Calculated properties

Compound  Case  Theory  Remark  Quadrupole coupling C_Q of ¹¹⁵In [MHz]  Field-gradient asymmetry η
low-density non-crystalline InGaZnO4 (mass density 5.53 g/cm³)  In atom (bonded to 4 O at 2.03 to 2.08 Å), defect-free, quenched sample 6  r²SCAN  such values missed their lab check, which had only other elements; a learned potential made the glass  -188  0.70